crystal, system, theory, remark, C_Q (e²qQ/h) of ¹⁷O [MHz], quadrupole asymmetry parameter η
InGaZnO4 (amorphous), "O atom (neighbours Ga at 1.89 Å (which has 4 O), Ga at 2.04 Å (5 O), Zn at 2.08 Å (4 O), Zn at 2.16 Å (4 O); 3.71 Å from the defect) at an O vacancy (charge +2; the missing O was bonded to 1 Ga and 2 Zn; nearest metals Zn at 2.3 Å, Zn at 3.0 Å, Ga at 3.4 Å, Zn at 3.5 Å and Ga at 3.6 Å)", r²SCAN, "such values missed their lab check; a learned potential made the glass; includes a lasting rearrangement of the glass; the sign means little, as η is near 1", 2.69, 0.87